compound, symmetry, functional, alloy formation enthalpy from the R3m parent compounds CsIO3 and CsIS3 [meV per atom]
monoclinic Cs1 I1 O2 S1, #8, HSE, 56.69